DFT results

Task: estimate the GGA-PBEsol result for Fe (Im-3m) (under uniaxial tension along [100], all other stress components relaxed).
Answer: length of the most stretched Fe–Fe bond at 22.5% tensile strain 3.415 Å